DFT results

crystal, symmetry, system, method, remark, result
bare Ir(111), -, "ordered monolayer of the sulfonic acid C6H6O3S (R-SO3H → RSO3* + ½ H2, R = phenyl), 3.93 molecules per nm², 2 per cell", rev-vdW-DF2, this kind of calculation missed its lab check; such changes were mostly too negative, change in work function on coating -3.19 eV
wurtzite CdSe, P63mc, "Pt on Cd's site, with the pure elements as reservoirs", HSE06, a hybrid suits this metal reservoir poorly; not checked against measurements, formation energy with Fermi level in mid gap 2.58 eV; most stable charge with Fermi level in mid gap 0.00 e; formation energy with Fermi level at valence band top (charge +1) 2.03 eV; formation energy with Fermi level at valence band top (charge 0) 2.58 eV; formation energy with Fermi level at valence band top (charge -1) 4.02 eV
rutile GeO2, P42/mnm, "Sc-for-Ge substitution, most stable geometry for each charge state", DD-r²SCAN, the supercell may bias an open shell's anisotropy; not checked against measurements, lowest principal value of the elastic dipole (positive if it expands the crystal) (charge 0) 15.6 eV; middle principal value of the elastic dipole (positive if it expands the crystal) (charge 0) 16.2 eV; highest principal value of the elastic dipole (positive if it expands the crystal) (charge 0) 21.8 eV
amorphous 2:1:3 indium-gallium-zinc oxide, -, "O atom (bonded to 2 In and 2 Zn; 3.67 Å from the defect) at interstitial H (charge -1; as H on metal; nearest metals Ga at 1.6 Å, In at 1.9 Å, Zn at 2.7 Å, Zn at 3.0 Å and Ga at 3.2 Å)", LAK on r²SCAN geometries, such values missed their lab check; a learned potential made the glass; usually not the lowest form at this charge, quadrupole coupling C_Q of ¹⁷O -1.93 MHz
α-cristobalite SiO2(101) with 4.9 single silanols per nm², -, "C atom (in C6H18HfN3OZn; bonded to 3 H and N; one of 6 alike) of the adsorbed product of the step Zn-O-H* + Hf(NMe2)4 → Zn-O-Hf(NMe2)3* + HNMe2 (earlier: ZnMe2 binds at O-H and loses Me as CH4, then H2O replaces the grafted group's Me with OH, releasing CH4), coverage 0.61 per nm²", PBEsol ΔSCF on r²SCAN+rVV10 geometries, not checked against measurements; the product may have lower forms, "core-level C 1s binding-energy shift (relative to C bonded to 3 H and N in gaseous Hf(NMe2)4, a mean over 8 such atoms) 0.61 eV"
Zr- and O-deficient SrZrO3 perovskite (1 V_Zr and 2 V_O in 8 formula units), -, "lowest-energy configuration found, zero stress, space group P1, pseudocubic axes with a ≤ b ≤ c", PBEsol on r²SCAN+rVV10 geometries, not checked against measurements; the perovskite cell is partly reconstructed, mean Born effective charge of O along a -2.58 e; mean Born effective charge of O along b -2.55 e; mean Born effective charge of O along c -2.50 e
amorphous 5:1:6 indium-gallium-zinc oxide, -, "O atom (bonded to 3 In and 1 Ga; 3.34 Å from the defect) at an O vacancy with one H 2.6 Å away (charge -1; as H on metal; the missing O was bonded to 2 In and 2 Zn; the metals nearest to the vacant site are In at 1.6 Å, In at 1.9 Å, Zn at 2.6 Å, Zn at 2.7 Å and Zn at 2.9 Å)", r²SCAN, "such values missed their lab check; a learned potential made the glass; it may ionize in a larger cell; metals trap two of the electrons, and in HSE06 such forms are almost never as stable as charge +1; the sign means little, as η is near 1", quadrupole coupling C_Q of ¹⁷O 2.97 MHz; field-gradient asymmetry η 0.90
diamond-cubic Ge, -, "Au substitutional, at the measured lattice, charge 0, spin 1/2, about Cs symmetry, nucleus: Ge with 4 Ge at 2.43 to 2.46 Å, 4.73 Å from the atom with the most spin, mean of 2 alike", DD-PBE0 on HSE06 geometries, sensitive to the k-mesh, net spin on the atom (in its Voronoi cell) 0.016 electrons